DFT results

NbTiAlC in P3m1 by GGA-PBE -> density of states within about 0.4 eV of the Fermi level 0.365 states/eV per atom
YRu2RhSi2 in Cmmm, +2.25% shear, axes [100] and [001] by PET-OMat-S (machine-learned potential) -> energy relative to the unstrained cell 2.775 meV/atom, shear stress 2.434 GPa
GeTaVS6, sheet, +3% uniaxial strain in its plane, at right angles to a shortest lattice vector by SCAN -> electron affinity 5.49 eV
ordered Hf0.5Zr0.5O2 in Pc by SevenNet-l3i5 (machine-learned potential) -> volume 12.0 Å³ per atom